Computed values

Task: estimate the DFT (r2SCAN) result for the In3PAsSb (1 0 0) surface [Imm2] (thickness t = 11.1 Å).
Answer: ionisation energy 4.88 eV

Task: estimate the PBE+D4 result for the rosiaite-type CaSb2O6 (11-20) surface (thickness t = 10.5 Å).
Answer: ionisation energy 7.11 eV

Q: What does hybrid DFT (HSE06) give for the InSb (1 1 0) surface (thickness t = 13.8 Å)?
A: The ionisation energy is 4.87 eV.
Experiment gives it an ionisation energy of 4.77 eV (single crystal, (110) face, photoelectric threshold).

Q: What does RPBE give for the Cs3BrI2 (1 1 0) surface [P4/mmm] (thickness t = 6.3 Å)?
A: The ionisation energy is 5.04 eV.